Simulation summary

## (110)-oriented SrH₄N₂ surface [I4₁/amd, No. 141], 9.6 Å film
HSE06 results
surface energy: 0.30 J/m²